1. NaCaAs (F-43m): optB86b-vdW average volume per atom 27.4 Å³ per atom
2. YAgSe2 (P-421m): DFT (r2SCAN) lowest q = 0 optical phonon frequency ν_opt (minus sign if imaginary) 36.75 cm-1, isotropic average of the lattice thermal conductivity tensor at room temperature 1.587 W/(m K), basal-plane (⊥ c) lattice thermal conductivity at room temperature 1.606 W/(m K), c-axis lattice thermal conductivity at room temperature 1.550 W/(m K), lattice thermal conductivity (κ_xx + κ_yy + κ_zz)/3 at room temperature with one isotope per element 1.594 W/(m K)